First-principles data

Au incorporated on the C sublattice in 3C-silicon carbide (charge state +3, free-carrier scattering neglected) was studied in HSE06 (partly with r2SCAN force constants) + T-matrix and Boltzmann transport (remark: the same calculation in r2SCAN missed its lab check on dopants that give free carriers; the defect's scattering is probably a little low; rough, as it's largely extrapolated to long waves; from a small supercell, whose images affect the defect strongly), where its κ$_{ph}$ (T = 300 K, n$_{def}$ = 1 × 10²¹ cm⁻³) equals 36.7 W m⁻¹ K⁻¹.